Relaxed structures from a DFT study of an O vacancy near the interface of amorphous Al2O3 on SnO(001)

They can include metastable forms and reference structures, such as a clean host or a free molecule. Learned potentials proposed many of the starting structures, and made any amorphous part.

A periodic cell (Al50O122Sn48, charge +1, net moment 1 μB), relaxed in r2SCAN+rVV10:
220
Lattice="10.7281 0 0 0 10.7281 0 0 0 28.4067" pbc="T T T"
Sn 6.988 1.972 1.619
Sn 4.379 4.697 1.617
Sn 9.752 4.658 1.636
Sn 7.014 7.348 1.64
Sn 1.651 2.079 1.68
Sn 9.632 10.021 1.697
Sn 1.621 7.505 1.95
Sn 4.223 10.105 1.857
O 0.241 0.688 2.734
O 8.4 3.28 2.729
O 3.036 6.171 2.709
O 8.288 0.594 2.787
O 5.602 0.652 2.82
O 5.717 3.325 2.791
O 3.045 3.449 2.845
O 5.723 6.001 2.815
O 8.412 5.971 2.771
O 0.376 6.09 2.793
O 5.587 8.696 2.764
O 2.915 0.765 2.918
O 0.351 3.385 2.894
O 8.298 8.658 2.857
O 0.227 8.752 2.922
O 2.895 8.809 3.013
Sn 9.665 2.001 3.971
Sn 4.345 2.09 4.032
Sn 7.067 4.641 3.955
Sn 1.692 4.707 4.018
Sn 4.39 7.339 4.023
Sn 9.615 7.331 4.042
Sn 6.967 10.033 4
Sn 1.539 10.195 4.108
Sn 7.098 1.87 6.445
Sn 9.864 4.552 6.449
Sn 1.738 1.933 6.466
Sn 4.499 4.589 6.463
Sn 7.116 7.233 6.461
Sn 1.757 7.289 6.457
Sn 4.352 9.949 6.456
Sn 9.713 9.916 6.456
O 0.331 0.561 7.538
O 5.713 8.587 7.547
O 5.694 0.539 7.574
O 8.374 0.511 7.626
O 3.008 0.584 7.624
O 5.825 3.224 7.624
O 8.509 3.19 7.551
O 3.144 3.267 7.582
O 0.481 5.917 7.596
O 5.845 5.902 7.642
O 8.522 5.879 7.562
O 3.156 5.955 7.567
O 0.346 8.604 7.587
O 8.396 8.554 7.647
O 0.456 3.241 7.671
O 3.039 8.63 7.658
Sn 9.779 1.865 8.747
Sn 4.422 1.896 8.758
Sn 7.189 4.544 8.75
Sn 1.818 4.6 8.758
Sn 9.805 7.229 8.754
Sn 4.443 7.265 8.758
Sn 7.033 9.914 8.756
Sn 1.671 9.96 8.755
Sn 1.807 1.769 11.211
Sn 9.958 4.4 11.21
Sn 4.638 4.472 11.233
Sn 1.91 7.167 11.23
Sn 9.753 9.862 11.23
Sn 7.147 1.774 11.273
Sn 7.157 7.163 11.256
Sn 4.404 9.841 11.293
O 0.354 0.454 12.312
O 3.258 3.114 12.287
O 3.288 5.814 12.34
O 8.655 5.787 12.335
O 0.394 8.483 12.329
O 5.724 0.454 12.422
O 0.561 3.117 12.441
O 8.599 3.1 12.355
O 0.612 5.808 12.391
O 5.787 8.509 12.395
O 8.395 0.403 12.451
O 3.034 0.459 12.459
O 5.915 3.135 12.495
O 5.975 5.809 12.454
O 8.468 8.439 12.531
O 3.091 8.496 12.524
Sn 9.91 7.114 13.332
Sn 1.976 4.421 13.483
Sn 4.462 1.807 13.594
Sn 9.865 1.783 13.573
Sn 7.288 4.45 13.586
Sn 4.522 7.136 13.622
Sn 7.075 9.839 13.601
Sn 1.705 9.865 13.585
O 10.53 4.561 15.65
Al 10.443 6.525 15.879
O 1.551 6.263 16.094
Al 1.424 4.533 16.536
O 3.12 8.811 16.488
O 0.137 8.198 16.687
O 8.994 6.065 16.949
Al 1.91 7.724 16.982
O 2.642 3.494 17.065
Al 9.586 4.392 17.127
O 8.921 0.06 17.331
O 0.615 1.605 17.361
O 8.682 2.984 17.619
Al 9.915 9.307 17.65
Al 3.906 9.796 17.638
O 5.842 4.059 17.728
Al 2.241 2.014 17.835
Al 9.738 1.53 17.895
O 3.451 0.719 17.953
O 8.357 8.557 18.011
O 5.696 9.426 18.026
O 0.338 4.704 18.091
Al 7.375 10.232 18.206
Al 7.01 2.999 18.405
Al 8.419 6.861 18.408
O 4.423 6.713 18.547
O 6.75 1.259 18.742
O 1.768 7.138 18.71
O 6.823 6.649 18.97
Al 5.603 7.92 19.008
Al 5.787 5.167 19.067
O 3.093 9.349 19.185
O 0.028 9.45 19.234
Al 0.555 5.918 19.387
O 9.618 1.224 19.623
O 9.53 6.232 19.628
O 2.258 1.968 19.716
Al 3.281 6.207 19.747
O 7.142 4.095 19.849
Al 3.073 0.316 19.853
Al 1.599 8.625 19.978
O 7.716 10.133 20.001
O 1.95 5.049 20.235
Al 6.471 0.814 20.499
O 4.625 5.189 20.498
Al 9.581 10.101 20.464
O 4.61 0.614 20.71
O 5.728 8.412 20.744
Al 2.152 3.341 20.82
O 0.595 7.341 20.875
Al 10.04 2.033 21.068
O 3.038 7.37 21.128
O 1.915 10.028 21.189
Al 9.486 6.72 21.395
O 8.989 8.505 21.353
O 6.286 2.325 21.489
Al 7.274 9.034 21.542
O 0.613 3.082 21.581
Al 7.307 3.906 21.61
O 10.149 0.417 21.857
O 8.891 3.116 21.865
O 3.596 3.208 21.863
O 7.935 5.825 21.945
Al 4.659 1.832 22.006
Al 4.517 7.947 21.96
Al 1.535 6.471 22.149
O 6.911 10.709 22.138
Al 4.389 4.885 22.274
O 10.643 5.581 22.36
O 5.038 6.529 22.82
Al 2.153 9.475 22.824
Al 10.174 3.899 22.904
O 2.673 5.322 22.974
O 3.916 9.258 23.002
O 6.075 4.366 23.069
O 6.95 8.271 23.114
Al 6.797 6.376 23.179
O 1.576 7.876 23.398
Al 10.592 0.601 23.55
Al 7.443 0.661 23.625
O 4.398 1.118 23.61
O 10.717 2.308 23.94
O 1.358 10.467 24.076
O 9.026 0.073 24.175
O 7.301 2.293 24.187
O 9.148 4.302 24.33
Al 4.71 10.037 24.379
Al 5.926 3.422 24.721
O 4.057 3.732 24.711
Al 2.702 4.859 24.686
O 6.469 10.438 24.84
O 7.269 6.699 24.891
Al 6.957 8.505 24.895
O 10.52 6.619 24.999
Al 3.802 1.92 25.129
Al 1.376 7.352 25.063
O 1.13 4.356 25.316
O 5.177 8.439 25.264
Al 8.406 2.976 25.486
O 2.886 6.471 25.503
Al 0.546 2.605 25.629
Al 10.102 4.992 25.65
O 3.605 10.602 25.673
O 2.178 1.927 25.782
Al 1.748 0.184 25.918
O 5.342 2.076 25.944
O 7.055 4.079 25.954
O 8.557 8.939 25.982
Al 9.159 10.689 25.955
O 0.03 0.648 26.105
Al 9.653 7.565 26.227
Al 4.396 7.211 26.284
Al 7.165 5.764 26.39
Al 6.376 0.78 26.455
O 8.071 1.244 26.468
O 9.881 3.335 26.473
O 0.678 8.225 26.549
O 8.931 6.059 26.833
O 5.615 6.237 26.978
O 3.497 8.242 27.415
Al 3.968 10.004 27.431
O 2.115 10.301 27.597
O 5.622 10.459 27.558
Al 1.801 8.586 27.88

A periodic cell (Al50O122Sn48, charge +1, net moment 1 μB), relaxed in r2SCAN+rVV10:
220
Lattice="10.7281 0 0 0 10.7281 0 0 0 28.4067" pbc="T T T"
Sn 7.064 1.983 1.644
Sn 4.501 4.66 1.638
Sn 9.914 4.733 1.64
Sn 7.134 7.394 1.637
Sn 1.717 2.053 1.722
Sn 9.668 10.126 1.7
Sn 1.786 7.492 1.935
Sn 4.257 10.041 1.855
O 8.519 3.366 2.688
O 5.625 0.621 2.812
O 0.274 0.749 2.835
O 5.883 5.982 2.791
O 3.192 6.094 2.77
O 8.57 6.053 2.777
O 5.676 8.666 2.793
O 8.301 0.701 2.915
O 5.831 3.3 2.875
O 0.462 3.431 2.928
O 3.152 3.383 2.864
O 0.536 6.127 2.887
O 8.373 8.737 2.896
O 0.322 8.804 2.867
O 2.94 0.704 2.967
O 3.004 8.736 3.145
Sn 7.213 4.672 3.928
Sn 4.423 2.033 4.035
Sn 9.731 2.079 3.992
Sn 1.835 4.712 4.027
Sn 4.518 7.303 4.036
Sn 9.754 7.405 4.015
Sn 7.012 10.051 4.013
Sn 1.585 10.159 4.119
Sn 7.109 1.93 6.515
Sn 1.749 1.96 6.531
Sn 4.542 4.605 6.521
Sn 9.908 4.635 6.512
Sn 1.799 7.324 6.524
Sn 7.162 7.301 6.519
Sn 4.359 9.969 6.528
Sn 9.719 9.995 6.527
O 0.331 0.619 7.623
O 5.694 0.573 7.624
O 3.173 3.276 7.636
O 8.539 3.277 7.594
O 3.212 5.962 7.62
O 8.577 5.965 7.631
O 5.736 8.62 7.617
O 0.367 8.662 7.616
O 3.007 0.595 7.689
O 8.371 0.598 7.708
O 0.484 3.301 7.724
O 5.854 3.257 7.724
O 5.9 5.937 7.679
O 0.538 5.98 7.685
O 8.421 8.64 7.725
O 3.061 8.638 7.751
Sn 4.436 1.917 8.819
Sn 9.793 1.942 8.805
Sn 1.864 4.63 8.812
Sn 7.231 4.605 8.805
Sn 4.486 7.28 8.815
Sn 9.846 7.302 8.813
Sn 1.681 9.988 8.818
Sn 7.042 9.971 8.82
Sn 1.782 1.813 11.277
Sn 4.641 4.525 11.298
Sn 9.951 4.473 11.257
Sn 1.912 7.233 11.3
Sn 7.141 7.245 11.318
Sn 9.718 9.944 11.302
Sn 7.116 1.847 11.352
Sn 4.369 9.892 11.387
O 3.252 3.151 12.321
O 0.315 0.524 12.378
O 8.588 3.185 12.398
O 0.616 5.872 12.43
O 3.295 5.861 12.39
O 8.651 5.871 12.355
O 0.376 8.551 12.362
O 2.993 0.501 12.536
O 5.686 0.517 12.488
O 8.354 0.485 12.521
O 0.547 3.18 12.479
O 5.98 5.87 12.497
O 5.766 8.57 12.474
O 5.904 3.199 12.588
O 3.07 8.538 12.63
O 8.451 8.525 12.594
Sn 9.899 7.183 13.37
Sn 1.971 4.47 13.523
Sn 9.845 1.87 13.638
Sn 7.29 4.53 13.644
Sn 4.432 1.869 13.671
Sn 4.514 7.179 13.703
Sn 1.666 9.92 13.669
Sn 7.049 9.912 13.676
O 10.512 4.558 15.613
Al 10.43 6.52 15.881
O 1.538 6.254 16.061
O 3.108 8.802 16.415
Al 1.401 4.526 16.525
O 0.13 8.191 16.663
O 8.969 6.05 16.913
O 2.625 3.486 17.039
Al 1.908 7.715 16.951
Al 9.557 4.374 17.09
O 8.912 0.041 17.303
O 0.589 1.611 17.306
O 8.66 2.961 17.572
Al 9.895 9.287 17.631
Al 3.889 9.786 17.581
O 5.832 4.029 17.656
Al 2.215 2.002 17.803
O 3.422 0.706 17.895
Al 9.723 1.514 17.875
O 8.334 8.534 17.965
O 5.673 9.402 17.971
O 0.307 4.696 18.05
Al 7.356 10.208 18.168
Al 6.986 2.967 18.357
Al 8.384 6.839 18.375
O 4.383 6.69 18.476
O 6.729 1.227 18.689
O 1.744 7.105 18.657
O 6.782 6.622 18.907
Al 5.759 5.132 19.003
Al 5.564 7.894 18.954
O 3.061 9.322 19.105
O 0.003 9.426 19.208
Al 0.518 5.906 19.359
O 9.611 1.224 19.601
O 9.485 6.193 19.59
O 2.217 1.939 19.675
Al 3.249 6.165 19.681
Al 3.036 0.281 19.809
O 7.108 4.067 19.793
Al 1.59 8.582 19.932
O 7.699 10.111 19.962
O 1.91 5.014 20.189
O 4.588 5.146 20.419
Al 9.557 10.077 20.443
Al 6.449 0.775 20.453
O 4.584 0.577 20.645
O 5.704 8.385 20.688
Al 2.117 3.308 20.793
O 0.562 7.288 20.803
O 3.009 7.352 21.039
Al 10.015 2.015 21.068
O 1.9 10.001 21.112
O 8.958 8.473 21.314
O 6.267 2.288 21.426
Al 9.442 6.689 21.361
Al 7.242 8.999 21.515
O 0.597 3.055 21.595
Al 7.274 3.877 21.558
O 10.099 0.391 21.838
O 8.87 3.127 21.83
O 3.581 3.164 21.796
O 7.891 5.795 21.891
Al 4.483 7.91 21.892
Al 4.64 1.789 21.95
Al 1.502 6.427 22.089
O 6.868 10.671 22.098
Al 4.362 4.837 22.203
O 10.6 5.582 22.355
O 5.001 6.483 22.73
Al 2.124 9.45 22.751
Al 10.134 3.897 22.904
O 2.649 5.275 22.89
O 3.886 9.207 22.946
O 6.038 4.316 23.006
Al 6.746 6.329 23.127
O 6.911 8.227 23.082
O 1.539 7.832 23.282
Al 10.518 0.544 23.55
O 4.379 1.069 23.544
Al 7.406 0.602 23.6
O 10.562 2.266 23.928
O 1.342 10.478 23.954
O 7.314 2.254 24.128
O 8.963 10.676 24.134
O 9.146 4.368 24.334
Al 4.688 9.976 24.326
O 4.019 3.663 24.639
Al 2.68 4.813 24.607
Al 5.895 3.345 24.659
O 7.159 6.611 24.838
O 6.422 10.394 24.807
Al 6.936 8.427 24.878
Al 1.521 7.46 25.006
Al 3.757 1.85 25.069
O 1.099 4.309 25.204
O 5.147 8.397 25.255
Al 8.408 2.965 25.432
O 2.942 6.398 25.415
O 10.693 6.742 25.383
Al 0.516 2.575 25.564
O 3.578 10.562 25.598
O 2.12 1.848 25.708
Al 10.114 5.026 25.674
Al 1.704 0.072 25.826
O 5.306 2.015 25.876
O 7.004 4.003 25.901
Al 9.096 10.579 25.923
O 10.708 0.528 26.002
O 8.449 8.847 25.995
Al 7.099 5.686 26.336
Al 4.377 7.153 26.272
Al 6.333 0.724 26.415
O 8.036 1.171 26.431
O 9.879 3.311 26.447
Al 9.579 7.543 26.566
O 8.816 5.957 26.818
O 5.595 6.2 27.006
Al 3.907 9.927 27.326
O 3.442 8.171 27.399
O 2.092 10.254 27.545
O 0.007 8.216 27.648
O 5.531 10.459 27.551
Al 1.687 8.541 27.809

A periodic cell (Al50O122Sn48, charge +2), relaxed in r2SCAN+rVV10:
220
Lattice="10.7281 0 0 0 10.7281 0 0 0 28.4067" pbc="T T T"
Sn 7.042 1.928 1.581
Sn 9.814 4.623 1.596
Sn 4.431 4.658 1.573
Sn 7.044 7.322 1.605
Sn 1.711 2.034 1.661
Sn 9.674 9.983 1.685
Sn 4.256 10.065 1.836
Sn 1.652 7.484 1.936
O 0.289 0.652 2.716
O 8.467 3.246 2.689
O 8.454 5.936 2.723
O 3.073 6.135 2.671
O 5.648 0.615 2.792
O 8.335 0.559 2.776
O 5.782 3.288 2.758
O 3.113 3.415 2.823
O 5.763 5.963 2.784
O 0.417 6.061 2.785
O 8.326 8.621 2.842
O 5.617 8.659 2.766
O 2.96 0.733 2.931
O 0.416 3.352 2.879
O 0.253 8.72 2.934
O 2.921 8.768 3.02
Sn 9.72 1.971 3.932
Sn 7.124 4.603 3.899
Sn 4.41 2.056 3.997
Sn 1.757 4.678 3.975
Sn 4.429 7.289 3.989
Sn 9.644 7.284 4.008
Sn 7.004 9.997 3.969
Sn 1.581 10.162 4.094
Sn 1.725 1.947 6.511
Sn 7.088 1.887 6.485
Sn 4.49 4.603 6.498
Sn 9.859 4.573 6.488
Sn 1.738 7.308 6.502
Sn 7.097 7.258 6.497
Sn 9.693 9.935 6.505
Sn 4.329 9.962 6.502
O 0.317 0.579 7.568
O 5.679 0.555 7.595
O 8.506 3.21 7.576
O 3.139 3.279 7.611
O 0.471 5.934 7.633
O 8.512 5.902 7.577
O 3.145 5.969 7.585
O 0.322 8.619 7.622
O 5.688 8.603 7.579
O 8.358 0.531 7.662
O 2.993 0.596 7.657
O 5.821 3.24 7.655
O 0.451 3.26 7.702
O 5.835 5.918 7.668
O 3.015 8.642 7.696
O 8.372 8.575 7.683
Sn 4.416 1.911 8.791
Sn 9.769 1.886 8.782
Sn 1.814 4.615 8.791
Sn 7.183 4.564 8.778
Sn 9.786 7.244 8.789
Sn 4.428 7.275 8.793
Sn 7.013 9.933 8.793
Sn 1.653 9.974 8.796
Sn 1.759 1.801 11.273
Sn 7.098 1.818 11.345
Sn 9.921 4.442 11.263
Sn 4.611 4.516 11.291
Sn 1.871 7.218 11.293
Sn 7.111 7.216 11.322
Sn 9.693 9.905 11.302
Sn 4.345 9.883 11.375
O 3.227 3.148 12.312
O 0.297 0.495 12.362
O 8.564 3.145 12.399
O 0.579 5.846 12.423
O 8.62 5.834 12.362
O 3.259 5.858 12.374
O 0.344 8.522 12.371
O 8.336 0.446 12.511
O 2.975 0.496 12.526
O 5.667 0.501 12.479
O 0.525 3.155 12.482
O 5.944 5.851 12.504
O 5.735 8.554 12.457
O 5.88 3.182 12.56
O 3.039 8.535 12.6
O 8.419 8.483 12.594
Sn 9.87 7.149 13.381
Sn 1.945 4.458 13.523
Sn 9.825 1.834 13.634
Sn 7.257 4.499 13.644
Sn 4.412 1.859 13.66
Sn 4.477 7.171 13.69
Sn 1.647 9.905 13.659
Sn 7.021 9.885 13.671
O 10.518 4.557 15.657
Al 10.433 6.519 15.908
O 1.541 6.255 16.104
O 3.105 8.806 16.473
Al 1.407 4.529 16.564
O 0.128 8.191 16.692
O 8.978 6.054 16.956
Al 1.903 7.718 16.993
O 2.632 3.483 17.061
Al 9.568 4.381 17.135
O 8.908 0.046 17.322
O 0.599 1.604 17.347
O 8.665 2.97 17.61
Al 3.892 9.787 17.633
O 5.829 4.046 17.716
Al 9.899 9.296 17.654
Al 2.226 2.003 17.832
O 3.436 0.71 17.944
Al 9.723 1.517 17.888
O 8.342 8.545 18.009
O 5.679 9.412 18.019
O 0.32 4.696 18.099
Al 7.359 10.22 18.202
Al 6.993 2.984 18.398
Al 8.4 6.851 18.415
O 4.4 6.703 18.538
O 6.734 1.244 18.734
O 1.751 7.125 18.713
O 6.802 6.635 18.965
Al 5.583 7.906 19.002
Al 5.771 5.151 19.06
O 3.07 9.338 19.174
O 0.013 9.439 19.235
Al 0.538 5.911 19.399
O 9.603 1.214 19.614
O 9.512 6.22 19.631
O 2.24 1.956 19.711
Al 3.265 6.193 19.744
Al 3.056 0.303 19.849
O 7.126 4.08 19.841
Al 1.583 8.614 19.979
O 7.7 10.121 19.997
O 1.934 5.037 20.238
Al 6.455 0.8 20.492
O 4.611 5.178 20.492
Al 9.563 10.088 20.461
O 4.594 0.601 20.703
O 5.712 8.398 20.738
Al 2.137 3.327 20.819
O 0.578 7.328 20.875
Al 10.024 2.022 21.059
O 3.022 7.357 21.125
O 1.903 10.017 21.187
Al 9.47 6.709 21.398
O 8.972 8.493 21.352
O 6.274 2.311 21.485
Al 7.256 9.02 21.536
O 0.598 3.066 21.582
Al 7.293 3.894 21.602
O 10.133 0.406 21.849
O 8.877 3.103 21.863
O 3.582 3.195 21.859
O 7.92 5.809 21.942
Al 4.646 1.819 21.998
Al 4.503 7.929 21.953
Al 1.522 6.455 22.145
O 6.891 10.693 22.135
Al 4.376 4.87 22.268
O 10.629 5.567 22.36
O 5.022 6.513 22.82
Al 2.142 9.46 22.82
Al 10.16 3.885 22.899
O 2.659 5.307 22.973
O 3.904 9.241 22.996
O 6.063 4.352 23.066
O 6.933 8.257 23.11
Al 6.782 6.36 23.173
O 1.564 7.861 23.396
Al 10.582 0.588 23.537
Al 7.436 0.649 23.615
O 4.388 1.105 23.604
O 10.705 2.292 23.944
O 1.344 10.452 24.073
O 9.019 0.061 24.17
O 7.292 2.276 24.188
O 9.139 4.286 24.332
Al 4.705 10.028 24.359
Al 5.918 3.408 24.714
O 4.048 3.72 24.709
Al 2.691 4.843 24.681
O 6.461 10.426 24.835
O 7.26 6.685 24.887
Al 6.95 8.491 24.887
O 10.51 6.602 24.997
Al 3.791 1.912 25.118
Al 1.368 7.331 25.056
O 1.123 4.341 25.323
O 5.171 8.431 25.268
Al 8.399 2.961 25.482
O 2.88 6.455 25.502
Al 0.538 2.589 25.628
Al 10.097 4.974 25.649
O 3.594 10.577 25.656
O 2.17 1.91 25.782
Al 1.737 0.168 25.908
O 5.328 2.061 25.94
Al 9.152 10.676 25.946
O 7.044 4.062 25.955
O 8.549 8.926 25.982
O 0.022 0.628 26.12
Al 9.641 7.548 26.217
Al 4.396 7.188 26.272
Al 6.367 0.765 26.438
Al 7.159 5.749 26.382
O 8.063 1.226 26.471
O 9.872 3.319 26.478
O 0.671 8.203 26.55
O 8.922 6.046 26.839
O 5.615 6.227 26.988
O 3.502 8.218 27.414
Al 3.969 9.979 27.384
O 2.123 10.283 27.595
O 5.608 10.465 27.566
Al 1.808 8.567 27.858

A periodic cell (Al50O122Sn48), relaxed in r2SCAN+rVV10:
220
Lattice="10.7281 0 0 0 10.7281 0 0 0 28.4067" pbc="T T T"
Sn 7.134 7.367 1.635
Sn 9.674 10.077 1.643
Sn 1.73 1.971 1.732
Sn 7.063 1.961 1.678
Sn 4.516 4.591 1.677
Sn 9.938 4.691 1.653
Sn 1.806 7.353 1.808
Sn 4.254 9.984 1.863
O 8.534 3.355 2.721
O 5.621 0.589 2.832
O 0.27 0.674 2.84
O 3.222 5.958 2.837
O 5.906 5.953 2.801
O 8.588 6.042 2.771
O 5.682 8.632 2.813
O 0.324 8.731 2.756
O 8.29 0.696 2.943
O 3.165 3.277 2.883
O 5.844 3.269 2.943
O 0.479 3.356 2.929
O 0.55 6.045 2.925
O 8.378 8.726 2.881
O 2.932 0.61 3.008
O 3 8.626 3.107
Sn 7.237 4.66 3.943
Sn 9.743 2.021 3.991
Sn 1.849 4.64 4.038
Sn 4.504 7.254 4.035
Sn 9.796 7.381 3.969
Sn 7.025 10.018 4.01
Sn 4.421 1.961 4.061
Sn 1.568 10.029 4.07
Sn 1.752 1.896 6.522
Sn 7.111 1.902 6.516
Sn 4.548 4.556 6.52
Sn 9.912 4.601 6.505
Sn 1.805 7.263 6.518
Sn 7.168 7.272 6.511
Sn 4.36 9.921 6.523
Sn 9.72 9.962 6.517
O 5.693 0.536 7.623
O 0.33 0.568 7.641
O 3.177 3.213 7.636
O 8.544 3.257 7.605
O 3.221 5.898 7.637
O 8.584 5.943 7.639
O 0.37 8.614 7.601
O 5.738 8.586 7.628
O 3.009 0.532 7.704
O 8.369 0.58 7.721
O 5.859 3.221 7.745
O 0.49 3.251 7.713
O 0.544 5.933 7.704
O 5.908 5.904 7.679
O 8.424 8.619 7.735
O 3.061 8.575 7.755
Sn 4.437 1.869 8.818
Sn 9.797 1.91 8.802
Sn 1.868 4.572 8.808
Sn 7.238 4.58 8.805
Sn 4.491 7.233 8.812
Sn 9.852 7.271 8.808
Sn 1.679 9.931 8.814
Sn 7.043 9.943 8.818
Sn 1.784 1.78 11.279
Sn 4.638 4.486 11.302
Sn 9.951 4.452 11.257
Sn 1.912 7.194 11.297
Sn 7.139 7.215 11.315
Sn 9.719 9.924 11.295
Sn 7.116 1.822 11.352
Sn 4.368 9.854 11.385
O 3.251 3.111 12.336
O 0.314 0.498 12.386
O 8.588 3.167 12.402
O 0.614 5.848 12.441
O 3.295 5.82 12.395
O 8.649 5.853 12.363
O 0.377 8.526 12.351
O 2.994 0.46 12.541
O 5.686 0.482 12.485
O 8.355 0.468 12.527
O 0.548 3.154 12.478
O 5.979 5.836 12.498
O 5.764 8.535 12.481
O 5.904 3.164 12.601
O 3.068 8.496 12.632
O 8.45 8.509 12.588
Sn 9.899 7.167 13.37
Sn 1.966 4.44 13.532
Sn 9.844 1.847 13.639
Sn 7.29 4.505 13.648
Sn 4.433 1.829 13.675
Sn 4.512 7.143 13.704
Sn 1.664 9.882 13.668
Sn 7.05 9.884 13.674
O 10.502 4.581 15.621
Al 10.424 6.542 15.893
O 1.533 6.275 16.065
O 3.106 8.82 16.417
Al 1.389 4.549 16.54
O 0.124 8.214 16.668
O 8.957 6.076 16.919
O 2.615 3.505 17.038
Al 1.904 7.736 16.96
Al 9.545 4.4 17.098
O 8.909 0.066 17.313
O 0.581 1.638 17.309
O 8.651 2.985 17.577
Al 9.892 9.311 17.644
Al 3.886 9.809 17.583
O 5.823 4.054 17.669
Al 2.208 2.023 17.811
O 3.413 0.727 17.888
Al 9.716 1.541 17.888
O 8.331 8.558 17.97
O 5.671 9.425 17.975
O 0.295 4.726 18.055
Al 7.353 10.232 18.181
Al 6.979 2.993 18.371
Al 8.379 6.865 18.386
O 4.375 6.713 18.488
O 6.724 1.251 18.695
O 1.734 7.132 18.661
O 6.774 6.651 18.91
Al 5.754 5.159 19.018
Al 5.552 7.921 18.969
O 3.066 9.342 19.104
O -0.001 9.45 19.218
Al 0.518 5.928 19.376
O 9.607 1.258 19.611
O 9.48 6.218 19.597
O 2.212 1.958 19.677
Al 3.248 6.184 19.701
Al 3.028 0.299 19.82
O 7.107 4.098 19.799
Al 1.598 8.596 19.943
O 7.697 10.138 19.97
O 1.917 5.02 20.159
O 4.591 5.177 20.437
Al 6.442 0.801 20.464
Al 9.556 10.104 20.459
O 4.578 0.607 20.647
O 5.699 8.415 20.698
Al 2.11 3.332 20.797
O 0.562 7.304 20.811
O 3.004 7.389 21.041
Al 10.005 2.045 21.086
O 1.902 10.025 21.102
O 8.953 8.498 21.318
O 6.259 2.319 21.423
Al 9.429 6.712 21.372
Al 7.238 9.027 21.532
O 0.587 3.091 21.595
Al 7.262 3.909 21.57
O 10.087 0.422 21.849
O 3.574 3.193 21.795
O 8.86 3.166 21.834
O 7.875 5.827 21.894
Al 4.475 7.942 21.907
Al 4.633 1.819 21.958
Al 1.476 6.484 22.145
O 6.858 10.701 22.103
Al 4.346 4.866 22.225
O 10.583 5.615 22.367
O 4.993 6.514 22.738
Al 2.118 9.492 22.753
Al 10.12 3.93 22.924
O 2.634 5.313 22.889
O 6.029 4.346 23.01
O 3.881 9.245 22.951
Al 6.736 6.357 23.142
O 6.911 8.255 23.094
O 1.514 7.889 23.302
O 4.385 1.105 23.548
Al 7.382 0.636 23.612
Al 10.501 0.581 23.575
O 10.524 2.311 23.923
O 1.36 10.577 23.897
O 7.299 2.291 24.131
O 8.937 10.696 24.126
O 9.125 4.413 24.343
Al 4.68 9.994 24.35
O 4 3.705 24.635
Al 2.665 4.879 24.625
Al 5.874 3.381 24.673
O 7.151 6.635 24.847
O 6.412 10.428 24.823
Al 6.935 8.449 24.897
Al 3.739 1.874 25.074
Al 1.49 7.607 25.076
O 1.082 4.338 25.192
O 5.148 8.423 25.257
Al 8.397 3.005 25.435
O 2.932 6.455 25.417
O 10.675 6.775 25.431
Al 0.507 2.602 25.557
O 3.59 10.613 25.612
O 2.099 1.862 25.692
Al 10.103 5.069 25.684
Al 1.694 0.048 25.793
O 10.69 0.556 25.943
O 5.291 2.059 25.881
O 6.99 4.038 25.91
Al 9.077 10.602 25.917
O 8.444 8.872 26.017
Al 4.347 7.211 26.301
Al 6.316 0.767 26.426
O 8.024 1.201 26.431
O 9.871 3.342 26.447
Al 7.081 5.722 26.355
Al 9.583 7.574 26.643
O 8.791 5.987 26.852
O 5.576 6.244 27.016
O 3.456 8.248 27.44
Al 1.598 8.624 27.446
Al 3.879 9.995 27.376
O 2.081 10.349 27.57
O 5.511 10.53 27.582
O 10.652 8.242 27.834
